Within r²SCAN+rVV10, HfZrNbTe6 [P3m1] (-1.6% biaxial strain in the (0001) plane) (remark: without LO-TO splitting) is found to have a highest zone-center phonon of 247 cm-1.
Within r²SCAN, P1 Pd1 Y1 [P6<sub>3</sub>/mmc] (remark: without LO-TO splitting) is found to have a highest zone-center phonon of 313 cm-1.
CdHg5Te6 [P3m1] (-0.8% uniaxial strain along [0001]) was studied in CHGNet 0.3.0 (machine-learned potential) (remark: without LO-TO splitting), where its highest zone-center phonon equals 115 cm-1.
Pb4CdSTe4 [R-3m] (at 6 GPa) was studied in CHGNet 0.3.0 (machine-learned potential) (remark: without LO-TO splitting), where its highest zone-center phonon equals 167 cm-1.
Hf2 Mo1 Ni1 [P4/mmm] was studied in LDA (remark: doubtful: differences from other cells or methods may come from unequal k-meshes, smearings or other settings; without LO-TO splitting), where its highest zone-center phonon equals 205 cm-1.
Ga1 La1 Mg1 Pd2 [I-4m2] was studied in PBEsol (remark: without LO-TO splitting), where its highest zone-center phonon equals 273 cm-1.
As1 B2 N1 [P-4m2] was studied in SG4 (remark: without LO-TO splitting), where its highest zone-center phonon equals 833 cm-1.
Within r²SCAN+D3(BJ), zinc-blende MgSe [F-43m] (+1.5% biaxial strain in the (001) plane) (remark: without LO-TO splitting) is found to have a highest zone-center phonon of 278 cm-1.
Cd2 Ge1 P4 Sn1 [I-4] was studied in PET-MAD-S 1.6 (machine-learned potential) (remark: without LO-TO splitting), where its highest zone-center phonon equals 355 cm-1.
Within HSE06, Mn1 Ni4 Pd1 [F-43m] (remark: doubtful: the run may have ended in a false, metastable or unconverged electronic or spin state; without LO-TO splitting) is found to have a highest zone-center phonon of 375 cm-1.
Within MACE-MPA-0 (machine-learned potential), Au1 Co1 Cu1 [P3m1] (+3% (11-20) biaxial strain, out-of-plane dimension fixed) (remark: without LO-TO splitting) is found to have a highest zone-center phonon of 193 cm-1.
C1 Sn1 Y1 Zr1 [P6<sub>3</sub>mc] was studied in PBEsol (remark: without LO-TO splitting), where its highest zone-center phonon equals 503 cm-1.
Within LDA, Au1 In1 Ni1 [F-43m] (lattice parameters set to AuAgIn values) (remark: without LO-TO splitting) is found to have a highest zone-center phonon of 147 cm-1.
Within PET-MAD-S 1.6 (machine-learned potential), Ag1 In2 Li1 S4 [I-4] (remark: without LO-TO splitting) is found to have a highest zone-center phonon of 351 cm-1.
Within HSE06, As1 In4 P3 [R-3m] (remark: without LO-TO splitting) is found to have a highest zone-center phonon of 258 cm-1.
When unstrained H4NBr (phase II, disordered cubic (CsCl type), P-43m) is measured, the highest zone-centre phonon is 3135 cm⁻¹ (single crystal, 300 K, F2 N-H stretch (nu3), highest Raman-active fundamental, Raman scattering). Within PET-OMAD-S+D3(BJ) (machine-learned potential), γ-H<sub>4</sub>NBr [P4/nmm] (+0.75% axial strain in the [100] direction) (remark: without LO-TO splitting) is found to have a highest zone-center phonon of 3108 cm-1.